Computed values

| Formula | Space group | Case | Method | Remark | Isotropic ¹³C hyperfine coupling a [MHz] | Axial ¹³C hyperfine coupling b (A∥ = a + 2b) [MHz] | Net spin on the atom (in its Voronoi cell) [electrons] | Net s spin on the atom (in its PAW sphere) [electrons] | Net p spin on the atom (in its PAW sphere) [electrons] |
|---|---|---|---|---|---|---|---|---|---|
| C | Fd-3m | Mg-vacancy complex (MgC–VC), charge -1, spin 3/2, about C2h symmetry, nucleus: C with 4 C at 1.50 to 1.55 Å, 1.5 Å from the atom with the most spin, mean of 4 alike | HSE06 hybrid DFT | the ground state is unsure | -4.47 | 0.61 | 0.003 | -0.002 | -0.003 |